Formula  Symmetry  System  Method  Remark  Computed energy gap [eV]
Li2HgO2  I4/mmm  -  HSE06  -  4.03
Ni3HgInS2  R-3m  -  r2SCAN  -  0.00
AgCuGa2Se4  I-4  -  HSE06  -  1.31
In2AsSeI  Pmn2_1  start: r²SCAN  GW (G₀W₀@r2SCAN)  -  1.74
Cs2TiS3  Cmcm  -  HSE06  -  2.28
Pt2GeSiSe2  R3  -  r2SCAN+rVV10  -  0.98
Sc2TlC  R3m  -  PBEsol  -  0.00
SmSI  R-3m  -  vdW-DF-cx  4f levels left out  2.37
Ca3AsBr3  Pm-3m  -  DD-RSH-CAM with spin-orbit coupling  -  3.19
K2CdGe2F12  R3m  -  HSE06  -  6.66
RbIn4IBr4  P4  -  HSE06  -  2.20
LaBi3O4S2  Pm  -  PBEsol  -  1.15